First-principles data

crystal, symmetry, system, method, remark, result
vanadium nitride (VN), "P-6m2, hexagonal", "Ga dissolved, chemical potentials bounded by the elemental phases or spontaneous vacancy formation, competing compounds not considered", r²SCAN, this method missed its lab check; this route is in doubt, "equilibrium activation energy for diffusion by the V vacancy mechanism, relative to its most stable site (V-rich limit) 6.57 eV; equilibrium E_a for N-vacancy-assisted diffusion from the ground-state site, V-rich 5.50 eV; equilibrium E_a for V-vacancy-assisted diffusion from the ground-state site, N-rich 3.86 eV; equilibrium activation energy Q for diffusion via N vacancies in the N-rich limit, measured from its lowest-energy site 13.62 eV"
divanadium nitride (V2N), "P-31m, trigonal", "Re dissolved, chemical potentials bounded by the elemental phases or spontaneous vacancy formation, competing compounds not considered", optB86b-vdW on r2SCAN geometries, the same calculation in r2SCAN missed its lab check, "equilibrium activation energy for diffusion by the V vacancy mechanism, relative to its most stable site (V-rich limit) 5.78 eV; equilibrium E_a for V-vacancy-assisted diffusion from the ground-state site, N-rich 4.13 eV"